First-principles data

bare Si(111), with adatoms and rest atoms (2×2), etch step COF2(g) → COF (on 1 Si) + F (on 1 Si) (COF2 breaking its C-F bond), 1.54 nm² cell | r2SCAN+rVV10 (remark: other bonds change too; the path starts from an adduct; the saddle covers only a later part of the step) | ZPE correction to the activation energy (from the start of the reaction path): -0.07 eV
YF<sub>3</sub>(010), ligand transfer F* + AlCl(CH3)2 → Cl* + AlF(CH3)2, which hands Cl to a top Y atom (originally bonded to 8 F), surface area of 1.66 nm² per cell | r2SCAN+rVV10 | ZPVE correction to the activation barrier from the adsorbed state: 0.00 eV | zero-point correction to the apparent activation barrier, measured from the separated reactants: 0.05 eV | ZPE correction to the adsorption energy before reaction: 0.06 eV | ZPE correction to the reaction energy (separated reactants → separated products): 0.00 eV
hydroxylated α-cristobalite SiO<sub>2</sub>(101) (single silanols, 4.9 OH/nm²), reaction O-SiH2(NMe2)* + NH3 → O-SiH2(NH2)* + HNMe2 (co-reactant's ligand exchange; following O-H* + SiH2(NMe2)2 → O-SiH2(NMe2)* + HNMe2; the grafted Si is bonded to one O of the surface), in-plane supercell area of 1.63 nm² | r2SCAN+rVV10 | ZPE(TS) − ZPE(adsorbed reactants): 0.07 eV | zero-point energy of the transition state relative to that of the isolated reactants: 0.17 eV | ZPE correction to the pre-reaction adsorption energy: 0.09 eV | ZPE correction to the reaction energy from separated reactants to separated products: 0.04 eV
H-terminated InN(000-1), reaction NH2(g) + H* → NH3(g) (abstraction by a radical) at a surface N atom, θ(H) = 3/4, in-plane cell area 1.30 nm² | r2SCAN+rVV10 | difference in zero-point energy between the transition state and the adsorbed state: -0.14 eV | ΔZPE of the transition state relative to the separated reactants: -0.02 eV | ZPE correction to the adsorption energy of the unreacted adsorbed state: 0.13 eV | ZPE correction to the reaction energy, separated reactants → separated products: 0.10 eV